Simulation summary

PBEsol (partly with r²SCAN force constants) + T-matrix gives oxygen incorporated on the carbon sublattice (O_C) in 4H-carborundum (4H polytype, hexagonal (h) C site, charge +2) (remark: not checked against measurements; the defect's scattering is probably a little low; a weak resonance can come from the cell's size) a phonon frequency at the scattering resonance of 6.1 THz.
r²SCAN+rVV10 predicts that the band of the antisymmetric C-H stretch of CH3 bonded to C (2 modes per cell) at the reacting site after the step Si-H* + Si(nPr)Cl3 → Si-Si(nPr)Cl2* + HCl on H/Si(100)-(2×1) at 1 ML coverage (one H on each dimerized Si) (1.2 nm² cell) (remark: not checked against measurements; this method's intensities are noisy on Si and Ge, and weak ones by twofold or more; the product may have lower forms) has an IR intensity per cell from the dynamic dipole normal to the surface of 13 km/mol.
r²SCAN+rVV10 predicts that O₃ on the Ge(100)-(2×1):H surface, one H on every dimer atom (coverage 0.78 per nm², intact) (remark: at best metastable, as a reacted form is lower in r2SCAN+rVV10; a bond of the surface opens) has a min. d(O–Ge), adsorbate O to surface Ge of 1.84 angstrom and a largest change in O-O bond length on adsorption of 0.212 angstrom.
r2SCAN predicts that an O atom (bonded to 3 In and 1 Ga; 2.90 Å from the defect) at an O vacancy holding one H (charge -1; as H on metal; the missing O was bonded to 1 In, 2 Ga and 1 Zn; nearest metals Ga at 1.8 Å, Ga at 2.1 Å, In at 2.3 Å, Zn at 2.4 Å and In at 3.7 Å) in amorphous InGaZnO4 (remark: such values missed their lab check; a learned potential made the glass; metals trap two of the electrons, and in HSE06 such forms are almost never as stable as charge +1) has a C_Q(¹⁷O) of -3.72 MHz and a ηQ of 0.54.
PBEsol + Landauer transport gives a symmetric Σ5 [001] tilt grain boundary on the (310) plane of CsCl-type RuAl containing Al in place of Ru (3.55 solute atoms per nm²) (remark: the same calculation in r2SCAN missed its lab check on pure metals' clean boundaries; may not be converged) a solute-induced increase in specific grain boundary resistance of -0.070 fΩ m², a resistance-area product of 2.17 fΩ m², an electron reflection coefficient R (mean) of 74.1 % and a ballistic Landauer conductance per unit area of 0.3406 ×10¹⁵ S/m².
PBE0-D3(BJ) on r²SCAN+rVV10 geometries gives the reaction Si-O + H2 → Si-H + H-O of one molecule with one Si-O bond in organosilicate glass (SiCOH) with one methyl group to each Si (modelled as Si22C22O33H66) (at one 1.63 Å bond picked as typical, with the attacked Si bonded to 3 O and 1 C, and the leaving O to 2 Si at an angle of 148° to the bond) (remark: the glass is a bond-switching model) a computed band gap at Γ of the host cell before the molecule is added of 7.66 eV, a computed zone-centre energy gap of the cell before the neighbouring molecule reacts of 7.73 eV, a computed zone-center band gap of the transition-state supercell of 6.90 eV and a computed Γ-point band gap of the product supercell of 7.60 eV.
one-shot HSE06 on r²SCAN+rVV10 orbitals and geometries gives a slab model of the tetragonal HfO₂ (100) surface (P42/nmc, free-standing, 8 cation layers) (indexed on a 3.6 × 3.6 × 5.2 Å cell, with 3 H2O taken up on each face per 37 Å² cell) (remark: the same calculation in r2SCAN+rVV10 missed its lab check; it may have no barrier to the lower form; only metastable) an E_surf (mean of both faces, relative to the crystal and free H2O at 0 K) of -0.19 J m-2.
r²SCAN+rVV10 gives non-polar orthorhombic (Pbcn) HfO2 with Zr on 50% of the cation sites, with the dopants filling adjacent cation planes in turn, normal to the polar phase's c axis (stress-free, Hf16Zr16O64 cell) a shortest lattice parameter of the pseudocubic cell of 4.952 angstrom, an intermediate pseudocubic lattice constant of 5.205 angstrom and a maximum pseudocubic lattice parameter of 5.692 angstrom.
HSE06 gives a regular Zn-O bond near the interface of amorphous Al2O3 on amorphous InGa3Zn2O8 (0.5 Å into the amorphous InGa3Zn2O8 from interface 2, total charge 0, reaction: among the atoms of Zn-O + H2O, a step that breaks O-Al, Al-O and O-H and forms In-O, O-Al and O-H) (remark: one path at one site in one model; not checked against measurements) an energy of the reaction-path starting point relative to the neutral site and H₂O at infinite separation of 0.35 eV and an EFS relative to neutral site + H₂O(g) of 0.60 eV.
HISS predicts that an O vacancy near the interface of amorphous SiO2 on amorphous InGaZnO4 (0.7 Å into the amorphous InGaZnO4 from interface 2, at a site bonded to 1 In + 1 Si + 1 Zn, Fermi level at the VBM of amorphous InGaZnO4, against O2 molecules) (remark: one site in one model; a lower structure may be missing; not checked against measurements) has a defect formation energy in charge state +2 of -2.50 eV.
r2SCAN gives GaN (P63mc) with Ge on 2.78% of the N sites (1.2×10²¹ cm⁻³) (periodic array of neutral dopants, at the undoped r2SCAN lattice, no spin-orbit coupling) (remark: not checked against measurements; the valence band edge is ill-defined) a ΔE_VBM (doped − undoped, lowest sublevel, maj. spin) of -0.132 eV, a majority-spin VB edge spectral weight in the lowest split component of 75 %, a ΔE on doping, 2nd-lowest split VBM level (majority spin) of 1.064 eV and a majority-spin spectral weight of the second-lowest level of the split valence band edge of 18 %.
r²SCAN+rVV10 predicts that β-Ga₂O₃(010) prehydroxylated to 5.8 terminal and 5.8 bridging OH per nm² and then modified by exchanging 2.9 OH per nm² for F (1.37 nm² cell) (remark: from a provisional projection) has a baseline mean ICOHP per surviving Ga–O back bond, prior to modification, surface Ga that goes on to bond 1 added F of -4.82 eV and a ⟨ICOHP⟩ of intact Ga–O backbonds, after modification, surface Ga with 1 added F of -4.86 eV.